{"formula": "gas-phase silylation reaction Rh(CH2CHCH2)3 + SiHCl3 → Rh(CH2CHCH2)2(SiCl3) + CH3CHCH2", "xc": "transition-state theory with Eckart tunneling on PW6B95-D3(BJ)//ωB97X-D3(BJ)", "remark": "not checked against measurements", "log10 of the rate constant in cm³ molecule⁻¹ s⁻¹ (100 °C, high-pressure limit)": -19.4, "log10 of the rate constant in cm³ molecule⁻¹ s⁻¹ (200 °C, high-pressure limit)": -18.6, "log10 of the rate constant in cm³ molecule⁻¹ s⁻¹ (300 °C, high-pressure limit)": -18.0, "log10 of the rate constant in cm³ molecule⁻¹ s⁻¹ (400 °C, high-pressure limit)": -17.6}
{"formula": "gas-phase oxidative addition MoCp2 + H2 → MoH2Cp2", "xc": "transition-state theory with Eckart tunneling on PBE0-D3(BJ)//ωB97X-D3(BJ)", "remark": "the same calculation in ωB97M-V missed its lab check on rates; needs a change of spin, so may be far slower; may be far slower at low pressure; a path in another spin may be far faster", "log10 of the rate constant in cm³ molecule⁻¹ s⁻¹ (100 °C, triplet path, high-pressure limit)": -22.2, "log10 of the rate constant in cm³ molecule⁻¹ s⁻¹ (200 °C, triplet path, high-pressure limit)": -19.8, "log10 of the rate constant in cm³ molecule⁻¹ s⁻¹ (300 °C, triplet path, high-pressure limit)": -18.2, "log10 of the rate constant in cm³ molecule⁻¹ s⁻¹ (400 °C, triplet path, high-pressure limit)": -17.1}
{"formula": "gas-phase reaction HN(CH3)2 + cyclo[NHSiH2NHSiH2] → CH3N(CH3)SiH2NHSiH2NH2", "case": "second reactant: a molecular model of a silazane ring of two Si; surface modeled: silicon nitride", "xc": "transition-state theory with Eckart tunneling on ωB97M-V//ωB97X-D3(BJ)", "remark": "not checked against measurements; a structure keeps a stray imaginary mode", "log10 of the rate constant in cm³ molecule⁻¹ s⁻¹ (100 °C, high-pressure limit)": -19.9, "log10 of the rate constant in cm³ molecule⁻¹ s⁻¹ (200 °C, high-pressure limit)": -18.7, "log10 of the rate constant in cm³ molecule⁻¹ s⁻¹ (300 °C, high-pressure limit)": -18.0, "log10 of the rate constant in cm³ molecule⁻¹ s⁻¹ (400 °C, high-pressure limit)": -17.4}
{"formula": "the gas-phase oxidative addition MoCp(CO)(NO) + H2 → MoH2Cp(CO)(NO)", "xc": "transition-state theory with Eckart tunneling on r2SCAN-D4//ωB97X-D3(BJ) (ωB97X-V for some structures)", "remark": "the same calculation in ωB97M-V missed its lab check on rates; needs a change of spin, so may be far slower; may be far slower at low pressure; the pair may be trapped as a complex; a path in another spin may be far faster", "log10 of the rate constant in cm³ molecule⁻¹ s⁻¹ (100 °C, quintet path, high-pressure limit)": -38.5, "log10 of the rate constant in cm³ molecule⁻¹ s⁻¹ (200 °C, quintet path, high-pressure limit)": -32.6, "log10 of the rate constant in cm³ molecule⁻¹ s⁻¹ (300 °C, quintet path, high-pressure limit)": -28.8, "log10 of the rate constant in cm³ molecule⁻¹ s⁻¹ (400 °C, quintet path, high-pressure limit)": -26.0}
{"formula": "gas-phase ligand-exchange reaction Si(OCH3)4 + Al(CH3)3 → Si(CH3)(OCH3)3 + Al(CH3O)(CH3)2", "xc": "transition-state theory with Eckart tunneling on ωB97M-V//ωB97X-D3(BJ)", "remark": "not checked against measurements", "log10 of the rate constant in cm³ molecule⁻¹ s⁻¹ (100 °C, high-pressure limit)": -20.6, "log10 of the rate constant in cm³ molecule⁻¹ s⁻¹ (200 °C, high-pressure limit)": -19.6, "log10 of the rate constant in cm³ molecule⁻¹ s⁻¹ (300 °C, high-pressure limit)": -18.9, "log10 of the rate constant in cm³ molecule⁻¹ s⁻¹ (400 °C, high-pressure limit)": -18.4}
{"formula": "gas-phase reaction HfI4 + Si(OOH)(OSiH3)3 → Hf(OOSi(OSiH3)3)I3 + HI", "case": "second reactant: a molecular model of a hydroperoxide; surface modeled: silica", "xc": "transition-state theory with Eckart tunneling on ωB97M-V//ωB97X-D3(BJ)", "remark": "not checked against measurements; another of the model's groups binds in the highest saddle, which may lie too low; overstated, as the saddle lies below the reactants", "log10 of the rate constant in cm³ molecule⁻¹ s⁻¹ (100 °C, high-pressure limit)": -13.3, "log10 of the rate constant in cm³ molecule⁻¹ s⁻¹ (200 °C, high-pressure limit)": -14.1, "log10 of the rate constant in cm³ molecule⁻¹ s⁻¹ (300 °C, high-pressure limit)": -14.5, "log10 of the rate constant in cm³ molecule⁻¹ s⁻¹ (400 °C, high-pressure limit)": -14.8}
{"formula": "gas-phase reaction Al(CH3)3 + Si(OOH)(OSiH3)3 → Al(OOSi(OSiH3)3)(CH3)2 + CH4", "case": "second reactant: a molecular model of a hydroperoxide; surface modeled: silica", "xc": "transition-state theory with Eckart tunneling on PW6B95-D3(BJ)//ωB97X-D3(BJ)", "remark": "not checked against measurements; another of the model's groups binds in the highest saddle, which may lie too low; overstated, as the saddle lies below the reactants", "log10 of the rate constant in cm³ molecule⁻¹ s⁻¹ (100 °C, high-pressure limit)": -11.1, "log10 of the rate constant in cm³ molecule⁻¹ s⁻¹ (200 °C, high-pressure limit)": -12.2, "log10 of the rate constant in cm³ molecule⁻¹ s⁻¹ (300 °C, high-pressure limit)": -12.9, "log10 of the rate constant in cm³ molecule⁻¹ s⁻¹ (400 °C, high-pressure limit)": -13.4}
{"formula": "gas-phase reaction TaI5 + N2H4 → Ta(NH2NH)I4 + HI", "xc": "transition-state theory with Eckart tunneling on PW6B95-D3(BJ)//ωB97X-D3(BJ)", "remark": "the same calculation in ωB97M-V missed its lab check on rates; overstated, as the saddle lies below the reactants", "log10 of the rate constant in cm³ molecule⁻¹ s⁻¹ (100 °C, high-pressure limit)": -10.3, "log10 of the rate constant in cm³ molecule⁻¹ s⁻¹ (200 °C, high-pressure limit)": -11.5, "log10 of the rate constant in cm³ molecule⁻¹ s⁻¹ (300 °C, high-pressure limit)": -12.2, "log10 of the rate constant in cm³ molecule⁻¹ s⁻¹ (400 °C, high-pressure limit)": -12.7}